When a slab model of the antipolar orthorhombic Pbca ZrO2 (100) surface (free-standing, 6 cation layers) (Miller indices referred to a 10.1 × 5.3 × 5.1 Å cell, 2 H2O adsorbed per 27 Å² surface cell on each side) is calculated with r2SCAN+rVV10 (remark: not checked against measurements; the bare film is only metastable; sensitive to the arrangement of H), the ionisation potential shift relative to the clean slab (measured from the bulk valence band maximum, averaged over the two faces) is -0.45 eV.
When the 12-cation-layer unsupported (110) slab of anatase TiO2 (space group I41/amd) (adsorbate density 3 H2O/25 Å² on each face) is calculated with one-shot HSE06 on r2SCAN+rVV10 orbitals and geometries (remark: not checked against measurements; some molecules are loosely bound and turn easily; sensitive to the arrangement of H), the ionisation potential shift relative to the clean slab (measured from the bulk valence band maximum, averaged over the two faces) is -1.14 eV.